Simulation summary

| formula | space group | system | theory | remark | result |
|---|---|---|---|---|---|
| second transition state in the aqueous cleavage of the Al-O bond of Al(OH)2(H2O)-OSi(OH)3 (a cluster model of a silicate of Al) by HF2⁻ | - | 3 further explicit waters, etchant at 1 mol/L, a path on which the metal first binds the new group; at this point: Al-F forms | B3LYP-D4/C-PCM | - | internuclear distance of the scissile Al–O bond to the leaving group 1.757 Å; imag. freq. (abs. value) 141 cm^-1; incipient Al–F bond length 2.552 Å; bond angle between the attacking and departing groups 84 deg |
| Cl_i in amorphous InGaZnO$_4$ with a low mass density of 5.53 g/cm³ | - | site where it relaxes to chloride at q = -1, with a Cl–Ga bond of 2.37 Å and a Cl–Zn bond of 2.43 Å, Fermi level at the CBM, referenced to ½Cl$_2$ | DD-PBE0 | a learned potential made the glass; not checked against measurements; one site in one model | defect formation energy E^f[X^q] for q = -1 -1.36 eV |
| SiBr$_2$I(ads) → SiBrI(ads) + Br(ads) on Si-terminated C54-phase TiSi$_2$(111) | - | - | RPBE//rev-vdW-DF2 | not checked against measurements | surface reaction energy ΔE, each adsorbate in its own cell -0.07 eV |
| SiO$_2$ (amorphous, surface OH: 4.1 nm⁻²) | - | band of the N-C stretch of CH3 bonded to N (mixed with the N-C stretch of CH2 bonded to C and N; skeletal bend at Hf bonded to three N and O; the highest in wavenumber of 3 such; one mode per cell) at the reacting site after the step O-H* + Hf(NEtMe)4 → O-Hf(NEtMe)3* + HNEtMe, cell area 1.5 nm² | rev-vdW-DF2 | not checked against measurements; one small patch, and a learned potential made the glass; the product may have lower forms | per-cell infrared absorption intensity for light polarized normal to the surface 16 km/mol |
| (Al, Ta) co-doped anatase TiO$_2$ (4 Al_Ti + 4 Ta_Ti in 8 f.u.) | - | energetically most favorable arrangement found, stress-free cell (P2/c), referred to ideal anatase axes with a ≤ b, mechanically clamped single-domain response at 0 K | DFT (LDA) | the same calculation in r2SCAN+rVV10 missed its lab check | dielectric constant along c between fields of ±1 MV/cm 14.4; ΔP$_c$ at 1 MV/cm 1.19 μC/cm²; ESD at 1 MV/cm along c 0.59 J/cm³ |
| a-SiCN:H (21 at.% H, Si$_{46}$N$_{32}$C$_{26}$H$_{28}$) | - | one H2 molecule, at the bottleneck of one cell, ring of 11 Si, 5 C and 6 N atoms, centered 1.87 Å from the nearest atom of the unperturbed glass, shortest contact H–H 1.88 Å | r2SCAN+rVV10 | the glass is a bond-switching model; for the intact gas, which may also react with the glass | jump distance 5.0 Å; largest net atomic displacement in the glass network on barrier crossing 0.0 Å; E$_m$ of that single hop from its higher-energy site (coarser settings) 0.31 eV; E$_m$ of that single hop from its lower-energy site (coarser settings) 0.32 eV |
| AlN | P6$_3$mc | ordered alloy with B on 1 of 8 Al sites, wurtzite phase, neutral Al$_7$BN$_8$ cell with P3m1 symmetry | DFT-r2SCAN | - | mean lattice parameter ⟨a⟩ (host-cell basis) 3.048 Å; average lattice parameter c referred to the host unit cell 4.864 Å; solute-induced change in volume ΔV per atom of boron, referenced to the pure matrix -9.6 Å3 |
| clean Mo(110) | - | C atom (bonded to 3 H and C) of intact adsorbed Si(nPr)Cl3, adsorbate coverage of 0.89 per nm² | r2SCAN on r2SCAN+rVV10 geometries | at best metastable, as a reacted form is lower | C Bader charge (ground state) 0.02 e; final-state partial charge on C from Bader analysis, including the charge of the core hole -1.12 e; increase in the adsorbate's Bader electron population with the core hole (an overestimate of the charge transfer) 0.37 |
| antipolar orthorhombic (Pbca) HfO2 with Ce on 6.25% of the cation sites | - | clamped to the polar phase's (111) plane at +3% biaxial strain, in its own lowest orientation, one quasi-random Hf30Ce2O64 cell | r2SCAN+rVV10 | not checked against measurements | energy difference from the polar Pca2_1 film, E − E$_{film}$(Pca2_1) -3.9 meV per formula unit |
| a-SiO$_2$ (1 OH : 6 Si) with a single Zn interstitial | - | charge state +2, E$_F$ at midgap, averaged over the lowest-energy site of each cell | PBEsol on r2SCAN geometries | not checked against measurements; the glass is a bond-switching model | insertion energy relative to bulk Zn 2.14 eV; formation energy with μ_Zn set to the energy of an isolated Zn atom 0.56 eV |
| Ta lattice-matched in-plane to an Pd(110) substrate | - | - | r2SCAN+rVV10 | - | misfit strain ε$_m$, fcc (110) reference at equal volume per atom (tensile positive) -6.3 % |
| O-site F in amorphous Ga-Zn mixed oxide ([Ga]:[Zn] = 2:1) | - | O site, pre-defect bonds 1.85/2.03 Å to Ga and 2.12/2.15 Å to Zn, E$_F$ = E$_C$, vs. ½F$_2$ and ½O$_2$ | HSE06 (relaxed in HSE06) | a learned potential made the glass; not checked against measurements; one site in one model | defect formation energy E^f[X^q] for q = +1 -0.45 eV |
| ZrO$_2$, polar orthorhombic phase (Pca21) | - | (101)-oriented film, 0% biaxial strain | DFT-r2SCAN | not checked against measurements | a 5.286 Å; lattice constant b 5.072 Å; lattice constant c 5.097 Å |
| six-coordinated surface site of GaF$_3$(01-12) | - | reaction Ga* + F* + HCl(g) → GaCl* + HF(g) at a top Ga atom (originally bonded to 6 F), 2.01 nm² surface cell | RPBE//r2SCAN+rVV10 | not checked against measurements | reaction energy of the ligand's uptake -0.12 eV |
| clean Ru(0001) | - | reaction Hf(NEtMe)4 → Hf(NEtMe)3* + NEtMe* (Hf(NEtMe)4 = tetrakis(ethylmethylamido)hafnium) at a full inhibitor layer of 3-hexyne (bound by hexyne → C6H9* + ½ H2; 3.2 per nm²), surface cell area 1.57 nm², p = 10 Pa | transition-state theory on r2SCAN+rVV10 | not checked against measurements; from a constrained structure, not a true saddle; the final products' energy is unknown; the inhibitors move aside, over an unknown barrier; with estimated vibrations | log10 of the site-normalized net reaction rate in s⁻¹ at 150 °C, with competing channels neglected -51.2; log10 of the site-normalized net reaction rate in s⁻¹ at 250 °C, with competing channels neglected -42.7; log10 of the site-normalized net reaction rate in s⁻¹ at 350 °C, with competing channels neglected -37.0 |
| amorphous HfO$_2$ with 6.7 OH per 100 Å² of surface | - | reaction O-H* + Hf(MeCp)2Me(OMe) → O-Hf(MeCp)2(OMe)* + CH4 (Hf(MeCp)2Me(OMe) = methoxo(methyl)bis(methylcyclopentadienyl)hafnium) at a full inhibitor layer of butylphosphonic acid (bound by BuPO3H2 + OH* → PC4H10O3* + H2O; 3.3 per nm²), surface cell area 1.19 nm², p = 10 Pa | transition-state theory on optB88-vdW//r2SCAN+rVV10 | not checked against measurements; a spectator ligand has slipped on or left its metal; an unconfirmed saddle; one patch of a glass that a learned potential made; with estimated vibrations | log10 k$_{fwd}$ (k$_{fwd}$ in s⁻¹, adsorbed reactant) at 250 °C -13.1 |
| non-crystalline In–Ga–Zn oxide with [In]:[Ga]:[Zn] = 3:1:2 | - | O atom (bonded to 3 In; to 4 In without the defect; 2.96 Å from the defect) at interstitial H (charge -1; as a hydroxyl; nearest metals Zn at 2.4 Å, Zn at 2.4 Å, In at 2.6 Å, In at 2.7 Å and In at 2.9 Å) | DFT-r2SCAN | not checked against measurements; a learned potential made the glass; the structure isn't a minimum in HSE06; it may ionize in a larger cell; metals trap two of the electrons, and in HSE06 such forms are almost never as stable as charge +1; includes a lasting rearrangement of the glass; without the cell's charged background, about 0.2 eV higher per unit of positive charge; with the core hole its sign may differ | initial-state O 1s binding energy relative to the average for oxygen in the defect-free film -0.29 eV; initial-state ΔBE(O 1s) vs. the same atom without the defect -0.86 eV |
| bare Cu(111) | - | F atom (bonded to Al, and to Cu of the surface; one of 2 alike) of intact adsorbed AlF3, coverage 1.14 per nm² | r2SCAN on r2SCAN+rVV10 geometries | - | F Bader charge (ground state) -0.85 e; final-state partial charge on F from Bader analysis, including the charge of the core hole -0.07 e; increase in the adsorbate's Bader electron population with the core hole (an overestimate of the charge transfer) 0.45 |
| a 2-atom Ni cluster on bare GaAs(110) | - | lowest form found, including any reaction with the surface | r2SCAN+rVV10 | an atom lies within the surface; it reacts with the surface, and a lower structure may well be missing | shortest intracluster Ni–Ni distance 2.94 Å; d$_{min}$ to surface As 2.28 Å; Q$_{Bader}$ of the cluster -0.09 e; μ$_{spin}$(cluster), Hirshfeld 0.0 Bohr magnetons; cluster–substrate binding energy excluding the relaxation of the detached cluster (positive = bound) 6.30 eV |
| vacant Al site on the Al/Zr-terminated (001) facet of ZrAl (structure type CrB) | - | unreconstructed surface | r2SCAN + transition-state theory with r2SCAN vibrations | this method missed its lab check on pure metals' adatoms; may include the magnetism of the slab's underside; this ideal face wouldn't be stable in equilibrium | base-10 logarithm of the defect diffusion coefficient (cm²/s) parallel to [100] at 300 °C -10.2; log10 of the mass-transfer surface diffusivity δ$_s$·D$_s$ in cm^3/s along [100] at 100 °C, stoichiometric composition -31.9; log10 of the mass-transfer surface diffusivity δ$_s$·D$_s$ in cm^3/s along [100] at 300 °C, stoichiometric composition -24.4; log10 of the mass-transfer surface diffusivity δ$_s$·D$_s$ in cm^3/s along [100] at 400 °C, stoichiometric composition -22.3 |
| gaseous SiMe(SH)⁺ | - | doublet, cation of: methyl(sulfanyl)silicon | ωB97X-D3(BJ) | - | q$_{Hirshfeld}$(Si) 0.62 e; Hirshfeld (stockholder) charge of the coordinated methyl group 0.15 e; SH group Hirshfeld charge 0.23 e; Hirshfeld spin population on the Si atom 0.71; methyl Hirshfeld spin population 0.15; Hirshfeld spin population on the sulfanyl ligand 0.14 |
| O-deficient site (V_O) with added H close to the a-Al$_2$O$_3$/a-InGaZnO$_4$ interface | - | distance from interface 2 into the amorphous InGaZnO$_4$: 0.7 Å | HISS | one site in one model; shallow levels aren't counted; the passivant doesn't stay bonded at the defect | most stable defect charge state with the Fermi energy at the amorphous InGaZnO$_4$ valence-band edge 3 e; most stable charge state when E$_F$ lies at the CBM of a-InGaZnO$_4$ 1 e |
| monoclinic HfO$_2$(001)/amorphous SiO$_2$ stack | - | O vacancy (charge -2; 1.8 Å into the monoclinic HfO2 from the interface; nearest its centre are Hf at 1.9 Å, Hf at 2.0 Å and Hf at 2.1 Å) in a stack | PBEsol on HSE06 geometries | atoms' shifts narrowly missed their lab check; one small model of the interface | O 1s ΔBE due to the defect (initial state, single atom, r = 2.8 Å from the defect centre) -0.47 eV; O 1s ΔBE due to the defect (initial state, single atom, r = 2.9 Å from the defect centre) -0.34 eV; defect-induced chemical shift of the oxygen 1s binding energy (initial state, one atom, lower-valued of 2 environments at 3.1 Å from the defect centre) -0.62 eV; defect-induced chemical shift of the oxygen 1s binding energy (initial state, one atom, higher-valued of 2 environments at 3.1 Å from the defect centre) -0.41 eV; O 1s ΔBE due to the defect (initial state, single atom, r = 3.2 Å from the defect centre) -0.18 eV; O 1s ΔBE due to the defect (initial state, single atom, r = 3.4 Å from the defect centre) -0.46 eV |
| otherwise H-covered Si(110) | - | band of the twist of SiH2 bonded to two Si (mixed with the rock of SiH3 bonded to Si; one mode per cell) at the reacting site before the step Si2H5* → SiH* + SiH4(g) (at two bonded surface atoms (Si-Si2H5 and Si-H)), 1.3 nm² cell | r2SCAN+rVV10 | - | harmonic wavenumber 681 cm^-1; harmonic frequency of the deuterated isotopologue (D replacing H) 499 cm^-1 |